Simulation summary

According to ωB97M-V//ωB97X-D3(BJ), gaseous W(tBu)Cl5 (name: (tert-butyl)pentachlorotungsten) (remark: not checked against measurements; far from the other functionals) has an adiabatic electron affinity of 3.94 eV and an anion VDE of 4.15 eV. According to r2SCAN meta-GGA, an O atom (bonded to 3 Ga; 3.24 Å from the defect) at interstitial H (charge +1; as a hydroxyl; nearest metals Ga at 2.4 Å, In at 2.6 Å, Ga at 2.9 Å, In at 3.0 Å and In at 3.2 Å) in a-In-Ga-O (cation ratio In:Ga = 1:1) (remark: not checked against measurements; a learned potential made the glass; without the cell's charged background, about 0.2 eV higher per unit of positive charge; with the core hole its sign may differ) has an initial-state O 1s core-level shift (CLS) from the mean O binding energy in the defect-free film of 0.19 eV and an initial-state contribution to the O 1s binding energy shift, referenced to the same atom with no defect present of 0.08 eV. At the r2SCAN+rVV10 level, wurtzite-type AlN with indium substituted on 12.5% and gadolinium on 12.5% of the cation sites (stress-free, one quasi-random Al36In6Gd6N48 cell) shows a static relative permittivity ε$_{r}$ normal to c at constant strain of 9.47 and a clamped static relative permittivity along the c axis of 11.46. At the r2SCAN+rVV10 level, the reaction HfCp2Me2 → Hf(C5H5)Me2* + C5H5* (HfCp2Me2 = bis(cyclopentadienyl)dimethylhafnium) on bare TiN(100) (1.16 nm² cell) shows a Bader net atomic charge of the reacting Ti at the saddle point of 1.83 e and a Bader net atomic charge of the reacting Hf at the saddle point of 2.21 e. At the r2SCAN+rVV10 level, R-type 2L-MoSe$_{2}$ in a sliding-induced stacking transition from AbA BcB to AbA CaC (under a vertical pressure of 2 GPa, sites lettered from the bottom, anions in capitals) (remark: not checked against measurements) shows a shear domain wall energy γ$_{DW}$ from the Frenkel-Kontorova model of 1.158 eV/nm, a tensile domain wall energy (Frenkel-Kontorova model) of 1.868 eV/nm and a tensile DW width (FK model) of 4.88 nm. At the r2SCAN+rVV10 level, HfO$_{2}$:(Si,Ti) in the polar Pca2₁ phase, on 3.12% and 3.12% of cation sites respectively (stress-free, one quasi-random Hf30SiTiO64 cell) (remark: not checked against measurements) shows an ε$_{∞}$ (mean) of 4.75. At the HSE06 (partly with r2SCAN force constants) + T-matrix and Boltzmann transport level, the point defect $\mathrm{As_{Zn}}$ in zinc oxide (ZnO) (charge +1, no free-carrier scattering, 1e20 defects/cm³, 300 K, relaxation-time approximation) (remark: the same calculation in r2SCAN missed its lab check on dopants that give free carriers; the defect's scattering is probably a little low) shows a frequency below which phonons carry 50% of the heat of 1.7 THz and a cutoff phonon mean free path for 50% accumulation of κ$_{lat}$ of 96 nm. According to r2SCAN-D4/SMD//B3LYP-D4, the Si-O bond-breaking step in wet etching of Hf silicate by aqueous HF$_{2}$⁻ (cluster model Si(OH)$_{3}$-OHf(OH)$_{3}$) (3 further explicit waters, etchant at 1 mol/L, associative path) (remark: this method missed its lab check; includes the metal's uptake of water; the metal may hold too few waters; forms with a further bridge, which can be much lower, were left out) has a G$_{rel}$ of the reactant complex (RC) at 25 °C, with the infinitely separated reactants set to zero of -63.7 kJ/mol, a free energy of TS1 (Si–F formation with H transfer) relative to the isolated reactants at 25 °C of -4.3 kJ/mol, a ΔG of the adduct intermediate with respect to the separate reactants at 25 °C of -38.3 kJ/mol, a G(TS2) − G(separated reactants) for the Si–O bond-breaking step at 25 °C of -31.9 kJ/mol and a relative free energy of the product complex (PC) at 25 °C, with the sum of the isolated reactants set to zero of -76.4 kJ/mol. At the RPBE//rev-vdW-DF2 level, Ni(Me-amd)2 adsorbed on Al/Ni-terminated NiAl(110) precovered with 4.9 CN per nm² (1.64 nm² cell, Me-amd: N,N'-dimethylacetamidinate) (remark: the same calculation in rev-vdW-DF2 missed its lab check on clean surfaces) shows an adsorption energy, with more negative values meaning stronger binding of 0.30 eV. According to ωB97X-D3(BJ), gaseous IrOI⁻ (doublet, anion of: iodooxoiridium) (remark: a ground state's spin is unsure) has a Hirshfeld atomic charge of Ir of -0.24 e, a Hirshfeld atomic charge of O of -0.38 e, a Hirshfeld atomic charge of I of -0.38 e, an unpaired spin population on iridium from Hirshfeld analysis of 0.63, an unpaired spin population on oxygen from Hirshfeld analysis of 0.33 and an unpaired spin population on iodine from Hirshfeld analysis of 0.04. According to HSE06 (partly with r2SCAN force constants) + T-matrix and Boltzmann transport, Al on In's site in zinc-blende InAs (F-43m) (neutral, 1e20 defects/cm³) (remark: the same calculation in r2SCAN missed its lab check) has an average rate of phonon scattering by defects at 0.5 THz of 0.041 ns⁻¹, an average rate of phonon scattering by defects at 1 THz of 0.96 ns⁻¹, an average rate of phonon scattering by defects at 1.5 THz of 10 ns⁻¹ and an average rate of phonon scattering by defects at 2 THz of 50 ns⁻¹. According to harmonic transition-state theory on optB88-vdW//rev-vdW-DF2, the reaction CH2NH* → CH2N* + H* on Mo/N-terminated β-Mo2N(001) (remark: the same calculation in rev-vdW-DF2 missed its lab check on barriers) has a decadic logarithm of the forward rate coefficient in s⁻¹ at 200 °C of 1.7, a decadic logarithm of the forward rate coefficient in s⁻¹ at 300 °C of 3.8, a decadic logarithm of the forward rate coefficient in s⁻¹ at 400 °C of 5.3, a log10 of the site-normalized backward rate constant in s⁻¹ at unit coverages, 300 °C of 2.3 and a log10 of the fraction of gas-phase collisions with the surface that lead to reaction at 300 °C of 0.0. According to r2SCAN meta-GGA, Co migration by the vacancy mechanism in Os (P63/mmc) (on Os's site, paired with a vacancy of Os) has a Bader atomic charge of cobalt in the transition-state configuration of 0.22 e, a μ(Co) at the transition state of 1.13 Bohr magnetons, a saddle-point relaxation volume of -4.5 Å³ and a shortest Co-Os interatomic distance at the saddle point of 2.40 Å. According to ωB97M-V//r2SCAN+rVV10, PCl3 adsorbed on Si(100)-(2×1), with one H on each dimer atom (1.18 nm² cell) (remark: not checked against measurements) has a non-dissociative adsorption energy (negative if bound) of -0.39 eV. At the rev-vdW-DF2 level, an adatom of phosphorus on the (0001)-oriented ruthenium surface (1.7 P atoms/nm², most stable site) shows a largest host-lattice atomic displacement u$_{max}$ of 0.10 Å and a host-lattice distortion energy E$_{dist}$ of 0.18 eV. At the r2SCAN meta-GGA level, the 17 non-hydroxyl O atoms (those within 4 Å of the defect) at an O vacancy holding two H (charge +2; as one H on metal and a hydroxyl; the missing O was bonded to 4 In; nearest metals In at 2.0 Å, In at 2.2 Å, In at 2.3 Å, In at 2.5 Å and Ga at 3.5 Å) in In-Ga-Zn oxide (amorphous, 3:1:2 metal atomic ratio) (remark: not checked against measurements; a learned potential made the glass; includes a lasting rearrangement of the glass; without the cell's charged background, about 0.2 eV higher per unit of positive charge) shows a mean initial-state O 1s core-level shift (CLS) in binding energy vs. the same atoms without the defect of 0.14 eV. According to r2SCAN on r2SCAN+rVV10 geometries, the reaction Si-C + NH3 → Si-NH2 + H-C of one molecule with one Si-C bond in amorphous SiBCN with 8% H (modelled as Si28B24N54C8H10) (at one 1.93 Å bond picked for a low transition state, with the attacked Si bonded to 3 N and 1 C, and the leaving C to 2 B and 2 Si at angles of 95°, 112° and 129° to the bond) (remark: barely checked against measurements; the glass is a bond-switching model; this glass's gap and easiest reactions may be those of defects; probably about 0.2 eV too low, to judge by coupled cluster on molecules) has a transition state energy E$_{TS}$ (referenced to the free gas and pristine glass) of 0.64 eV and a transition-state energy above the molecule's lowest state beside the bond of 1.20 eV. At the PBE0-D3(BJ)//ωB97X-D3(BJ) level, gas-phase dissociative attachment (e + As(NH$_{2}$)$_{2}$ → NH$_{2}$⁻ + As(NH$_{2}$)) (remark: not checked against measurements; a ground state's spin is unsure) shows an E$_{th}$ (thermochemical, 0 K) of 2.25 eV. According to rev-vdW-DF2, AlClI(a) → AlCl(a) + I(a) on the Al-terminated (110) face of Al$_{3}$Ti (remark: this method missed its lab check; the top lies below the separated reactants or products) has a forward barrier E$_{a}$,fwd, referenced to the adsorbed reactant of 0.21 eV. At the ωB97M-V/SMD//B3LYP-D4 level, the aqueous cleavage of the Si-N bond of Si(NH2)2F-NHSiH3 (a cluster model of silicon nitride) by H3PO4 (1 further explicit water, etchant at 1 mol/L, associative path) (remark: this method missed its lab check; in ωB97M-V/SMD it lies below a neighboring minimum, so is no barrier from that side) shows a Gibbs free energy change at 25 °C from the separated reactants to transition state 4 (H-transfer step) of -73.1 kJ/mol and a ΔG (separated reactants → TS5, H transfer, T = 25 °C) of -77.2 kJ/mol. According to r2SCAN+rVV10, perovskite SrSnO3 (stress-free, space group Pnma) (remark: not checked against measurements) has an average bond length d$_{av}$ of Sr of 2.672 Å, a Sr effective coordination number of 8.4, an average bond length d$_{av}$ of Sn of 2.057 Å and a Sn effective coordination number of 6. At the RPBE on rescaled r2SCAN geometries level, a free-standing (111) nanofilm (thickness 2.18 nm) of cubic nickel disilicide (NiSi$_{2}$) (Fm$\bar{3}$m) (21 atomic layers, both faces Si-terminated and cut 0.78 Å above the next Ni layer) (remark: not checked against measurements) shows an E − E$_{bulk}$ per atom at 0 K of 0.069 eV/atom and an excess energy per unit nominal surface area at 0 K of 0.90 J/m². According to DFT (PBEsol), ZrO$_{2}$:(In,Nb) in the polar Pca2₁ phase, on 6.25% and 6.25% of cation sites respectively (stress-free, one quasi-random Zr28In2Nb2O64 cell, single domain, axis 1 the long one and 3 along the polarization as counted from fluorite) (remark: not checked against measurements) has a stiffness matrix element C11 of 339 GPa, a stiffness matrix element C22 of 365 GPa, a stiffness matrix element C33 of 354 GPa, a stiffness matrix element C23 of 124 GPa, a stiffness matrix element C13 of 102 GPa and a stiffness matrix element C12 of 136 GPa. According to B2GP-PLYP-D3(BJ)//ωB97X-D3(BJ), the gas-phase dissociative electron attachment e⁻ + TaO(OH) → TaO⁻ + OH (remark: not checked against measurements; spin-contaminated) has an E$_{th}$ (thermochemical, 0 K) of 4.29 eV. At the harmonic transition-state theory on RPBE//rev-vdW-DF2 level, the decomposition of adsorbed Al(CH$_{3}$CH(CH$_{3}$)O)(C$_{2}$H$_{5}$)$_{2}$ to adsorbed Al(C$_{2}$H$_{5}$)$_{2}$ and CH$_{3}$CH(CH$_{3}$)O fragments on the Al-terminated (110) surface of γ-TiAl (remark: a reactant or product has no intact minimum) shows a decadic logarithm of the forward rate coefficient in s⁻¹ at 200 °C of 4.8, a decadic logarithm of the forward rate coefficient in s⁻¹ at 300 °C of 6.2, a decadic logarithm of the forward rate coefficient in s⁻¹ at 400 °C of 7.3 and a log10 of the fraction of gas-phase collisions with the surface that lead to reaction at 300 °C of -8.8. At the B2GP-PLYP-D3(BJ)//ωB97X-D3(BJ) level, the gas-phase dissociation ZnMeEt → ZnEt + CH3 (remark: not checked against measurements) shows a BDE at 0 K of 3.01 eV. At the PW6B95-D3(BJ)//ωB97X-D3(BJ) level, the pre-reaction complex of the gas-phase oxidative addition RuCl4 + NH3 → RuH(NH2)Cl4 (spin singlet) (remark: not checked against measurements; a ground state's spin is unsure) shows a H − H(separated reactants) at 298 K of -104.0 kJ/mol. At the r2SCAN+rVV10 on rescaled PBEsol geometries level, the {100}-microfaceted close-packed step (A step) on the (111) surface of cubic rhodium (Rh) (Fm$\bar{3}$m) (unreconstructed, one layer high, from the vicinal (557) surface with terraces 13.1 Å wide) (remark: this method missed its lab check; run without spin, though a magnetic state lies lower) shows a formation energy per step-edge period of 564 meV and a formation energy per unit length of step edge of 210.3 meV/Å. According to PBEsol (partly with r2SCAN force constants) + T-matrix and Boltzmann transport, the point defect $\mathrm{Mo_{Ga}}$ in gallium phosphide (GaP) (charge -1, no free-carrier scattering, 1e20 defects/cm³) (remark: the same calculation in r2SCAN missed its lab check on dopants that give free carriers; the defect's scattering is probably a little low; from a small supercell, whose images affect the defect strongly) has an avg. phonon-defect scattering rate (ΔIFC only, f = 0.5 THz) of 0.0025 ns⁻¹, an avg. phonon-defect scattering rate (ΔIFC only, f = 1 THz) of 0.041 ns⁻¹, an avg. phonon-defect scattering rate (ΔIFC only, f = 1.5 THz) of 0.33 ns⁻¹, an avg. phonon-defect scattering rate (ΔIFC only, f = 2 THz) of 3.7 ns⁻¹ and an avg. phonon-defect scattering rate (ΔIFC only, f = 3 THz) of 33 ns⁻¹. According to rev-vdW-DF2 on r2SCAN+rVV10 geometries, one In atom on suspended single-layer 1H-MoS$_{2}$ with a vacancy cluster of one Mo plus three nearest-neighbour S atoms, cut from the top face (remark: the same calculation in r2SCAN+rVV10 missed its lab check) has a binding energy at the global-minimum site with respect to the free atom, positive if bound of 2.53 eV, a relative energy of the permeation transition state (reference: isolated atom) of -1.75 eV, an energy of the lowest-energy site referenced to the adatom on the pristine sheet of -1.26 eV and a ΔE$_{TS}$ for passing through the sheet (ref. adatom on pristine sheet) of -0.48 eV. According to harmonic transition-state theory on optB88-vdW//rev-vdW-DF2, the surface reaction C$_{2}$H$_{5}$_ads → C$_{2}$H$_{4}$_ads + H_ads on single-crystal Mo(110) (remark: the same calculation in rev-vdW-DF2 missed its lab check on barriers) has a decadic logarithm of the forward rate coefficient in s⁻¹ at 200 °C of 10.5, a decadic logarithm of the forward rate coefficient in s⁻¹ at 300 °C of 10.9, a decadic logarithm of the forward rate coefficient in s⁻¹ at 400 °C of 11.3 and a log10 of the site-normalized backward rate constant in s⁻¹ at unit coverages, 300 °C of 5.6. At the r2SCAN + T-matrix and Boltzmann transport level, the point defect $\mathrm{Be_{Al}}$ in α-alumina (R$\bar{3}$c) (charge -1, Be relaxed off the site, no free-carrier scattering, 1e20 defects/cm³, averaged over directions) (remark: this method missed its lab check on dopants that give free carriers; the defect's scattering is probably a little low) shows a κ$_{ph}$ at 300 K for a 20 nm phonon-boundary scattering length of 11.9 W/mK, a κ$_{ph}$ at 300 K for a 100 nm phonon-boundary scattering length of 19.5 W/mK and a κ$_{ph}$ at 300 K for a 1000 nm phonon-boundary scattering length of 28.9 W/mK.